Crystal, System, Theory, Remark, C_Q(²H) [MHz], Quadrupolar asymmetry
"InGaZnO4 (amorphous, low density, 5.53 g/cm³)", "H atom (of a hydroxyl; nearest O at 0.974 and 1.94 Å; its O has In at 2.10 Å (which has 6 O), In at 2.23 Å (4 O)) at interstitial H (charge -1; as a hydroxyl; nearest metals In at 2.6 Å, In at 2.7 Å, In at 2.9 Å, Ga at 3.1 Å and In at 3.3 Å)", HSE06 on r2SCAN geometries, "such values missed their lab check, which had only other elements; a learned potential made the glass; metals trap two of the electrons, and in HSE06 such forms are almost never as stable as charge +1", 0.270, 0.05
amorphous In-Ga-Zn-O (In:Ga:Zn = 1:1:4), "H atom (neighbours Zn at 1.63 Å (which has 3 O), Zn at 1.67 Å (3 O); nearest O at 2.41 and 2.85 Å) at an O vacancy holding one H (charge -1; as H on metal; the missing O was bonded to 1 Ga and 2 Zn; nearest metals Zn at 1.6 Å, Zn at 1.7 Å, Zn at 2.1 Å, Zn at 2.2 Å and Zn at 3.3 Å)", r2SCAN meta-GGA, "such values missed their lab check, which had only other elements; a learned potential made the glass; it may ionize in a larger cell; metals trap two of the electrons, and in HSE06 such forms are almost never as stable as charge +1; includes a lasting rearrangement of the glass", 0.079, 0.20